DFT results

Within r²SCAN+rVV10, neutral antisite Y on the Zn sublattice in hexagonal yttrium zinc nitride Y₄ZnN₃ (P6₃/mmc, No. 194) (48-atom supercell, elemental reference states) is found to have a formation energy of 1.04 eV.
Within DFT (r2SCAN), a neutral Pd-site vacancy (site 2 of 4) in tetragonal Y-Ti-Pd compound Y₂TiPd₉ (P4/mmm, No. 123) (24-atom supercell, elemental reference states) is found to have a formation energy of 1.55 eV.
Within DFT-PBEsol, neutral antisite Mo on the Nb sublattice in tetragonal Nb-W-Mo compound NbW₆Mo (P4/mmm, No. 123) (32-atom supercell, elemental reference states) is found to have a formation energy of 0.28 eV.
The neutral Sc self-interstitial in rhombohedral magnesium yttrium scandium selenide MgY₃Sc₃Se₈ (R3̄m, No. 166) (30-atom supercell, elemental reference states) was studied in DFT (LDA) (remark: doubtful: it includes the strain energy of another functional's geometry), where its formation energy equals -0.73 eV.
Within DFT (r2SCAN), a neutral S-site vacancy (next to 4 Cd) in rhombohedral Cd₅MgS₂Se₄ (R3, No. 146) (24-atom supercell, elemental reference states) is found to have a formation energy of 3.25 eV.
Within DFT-PBEsol, a neutral interstitial H atom in tetragonal Co-Pt compound Co₈Pt (I4/mmm, No. 139) (27-atom supercell, Pt-rich conditions) is found to have a formation energy of 0.07 eV.
Within DFT-PBEsol, a neutral interstitial B atom in rhombohedral Y-Cu-Ga compound Y₃Cu₂Ga₇ (R3̄m, No. 166) (48-atom supercell, elemental reference states) is found to have a formation energy of 2.10 eV.
Neutral antisite Cl on the Tl sublattice in orthorhombic Br₃ClPdTl₂ (Amm2, No. 38) (28-atom supercell, elemental reference states) was studied in DFT (LDA) (remark: doubtful: it includes the strain energy of another functional's geometry), where its formation energy equals 1.91 eV.
Neutral antisite Ga on the Ru sublattice in cubic Ru-Pd-Ga compound RuPdGa₂ (Fm3̄m, No. 225) (32-atom supercell, elemental reference states) was studied in DFT-PBEsol, where its formation energy equals 1.45 eV.
Within DFT-PBEsol, a neutral Ti vacancy (12-fold site) in Ti4N (Pm-3m) (35-atom cell, N-rich) is found to have a formation energy of 1.29 eV.
The neutral C self-interstitial in rhombohedral CN₄Y₅ (R3̄m, No. 166) (30-atom supercell, elemental reference states) was studied in DFT (r2SCAN), where its formation energy equals -1.46 eV.
Neutral antisite Ge on the Cd sublattice in tetragonal Ag₂CdGeTe₄ (I4̄, No. 82) (32-atom supercell, elemental reference states) was studied in LAK (remark: doubtful: it includes the strain energy of another functional's geometry), where its formation energy equals 1.88 eV.
Neutral antisite Mg on the Si sublattice in tetragonal magnesium rhodium silicide Mg₂Rh₂Si (P4/mbm, No. 127) (40-atom supercell, elemental reference states) was studied in optB88-vdW (remark: doubtful: it includes the strain energy of another functional's geometry), where its formation energy equals 1.00 eV.
A neutral Sb vacancy in Ni2AuInSb (P3m1) (45-atom cell, from the pure elements) was studied in DFT (LDA) (remark: doubtful: it includes the strain energy of another functional's geometry), where its formation energy equals 2.87 eV.
A neutral Cd-site vacancy (site 1 of 4) in rhombohedral Cd₄SeTe₆Zn₃ (R3m, No. 160) (42-atom supercell, elemental reference states) was studied in MACE-MPA-0+D3(BJ) (machine-learned potential), where its formation energy equals 1.63 eV.
Neutral antisite P on the Al sublattice in orthorhombic ordered Ga₁.₅Al₀.₅NP (Amm2, No. 38) (32-atom supercell, elemental reference states) was studied in r²SCAN+rVV10+SOC, where its formation energy equals 2.81 eV.
Within DFT (r2SCAN), a neutral Li vacancy (8-fold site) in Li4RuH6 (R-3c) (44-atom cell, from the pure elements) is found to have a formation energy of 3.02 eV.
Within r²SCAN+SOC, a neutral In vacancy in SrInSn4 (Immm) (24-atom cell, from the pure elements) (remark: doubtful: it includes the strain energy of another functional's geometry) is found to have a formation energy of 0.09 eV.
Neutral antisite S on the Mo sublattice (next to 4 S and 2 Se) in monoclinic MoS₂Se₂V (Pm, No. 6) (24-atom supercell, elemental reference states) was studied in TM (remark: doubtful: it includes the strain energy of another functional's geometry), where its formation energy equals 5.43 eV.
A neutral Y-site vacancy in tetragonal yttrium palladium germanide Y₂PdGe₂ (P4/mbm, No. 127) (30-atom supercell, elemental reference states) was studied in hybrid DFT (HSE06) (remark: doubtful: it includes the strain energy of another functional's geometry), where its formation energy equals 3.36 eV.
A neutral Sr-site vacancy in tetragonal strontium iron aluminum oxide Sr₂FeAlO₆ (P4/mmm, No. 123) (40-atom supercell, elemental reference states) was studied in optB88-vdW (remark: doubtful: it includes the strain energy of another functional's geometry), where its formation energy equals 9.36 eV.
Within DFT (LDA), the neutral Al self-interstitial in monoclinic Al₃As₅Ga₃P (Pm, No. 6) (24-atom supercell, elemental reference states) (remark: doubtful: it includes the strain energy of another functional's geometry) is found to have a formation energy of 2.15 eV.
A neutral Al vacancy (site 1 of 2) in Co4GaAl3 (Pmmm) (32-atom cell, from the pure elements) was studied in AM05 (remark: doubtful: it includes the strain energy of another functional's geometry), where its formation energy equals 3.47 eV.
Within hybrid DFT (HSE06), a neutral C-site vacancy in tetragonal lanthanum yttrium aluminum carbide LaY₂AlC (P4/mmm, No. 123) (40-atom supercell, elemental reference states) (remark: doubtful: it includes the strain energy of another functional's geometry) is found to have a formation energy of 0.94 eV.
A neutral La-site vacancy in tetragonal Ca-La-Co-Bi compound CaLa₂CoBi (P4/mmm, No. 123) (30-atom supercell, elemental reference states) was studied in DFT (r2SCAN), where its formation energy equals 1.76 eV.
Within hybrid DFT (HSE06), neutral antisite Cu on the Au sublattice (site 1 of 2) in orthorhombic Ba-Au-Cu compound Ba₂Au₃Cu (Fmmm, No. 69) (36-atom supercell, elemental reference states) (remark: doubtful: it includes the strain energy of another functional's geometry) is found to have a formation energy of 0.96 eV.
Within PET-OMat-S (machine-learned potential), a neutral Cu-site vacancy in rhombohedral Mg-Rh-Au-Cu compound Mg₄Rh₂AuCu (R3̄m, No. 166) (32-atom supercell, elemental reference states) is found to have a formation energy of 0.54 eV.
A neutral Sc-on-In antisite in Sc3In2Al (P4/mmm) (24-atom cell, from the pure elements) was studied in DFT-PBEsol, where its formation energy equals 0.81 eV.
A neutral Se-site vacancy in cubic gallium selenide Ga₃Se₄ (P4̄3m, No. 215) (28-atom supercell, Se-rich conditions) was studied in WC (remark: doubtful: it includes the strain energy of another functional's geometry), where its formation energy equals -0.82 eV.
A neutral Ni vacancy in CoPtNi2 (P4/mmm) (32-atom cell, from the pure elements) was studied in SevenNet-0 (machine-learned potential), where its formation energy equals 1.01 eV.
Within DFT (r2SCAN), the neutral Ag self-interstitial in tetragonal rubidium palladium silver fluoride Rb₂PdAgF₆ (I4/mmm, No. 139) (30-atom supercell, elemental reference states) (remark: doubtful: it includes the strain energy of another functional's geometry) is found to have a formation energy of 1.98 eV.
Neutral antisite Zr on the Zn sublattice in monoclinic zirconium zinc oxide Zr₄ZnO₂ (P2₁/m, No. 11) (28-atom supercell, elemental reference states) was studied in r²SCAN+SOC (remark: doubtful: it includes the strain energy of another functional's geometry), where its formation energy equals 2.35 eV.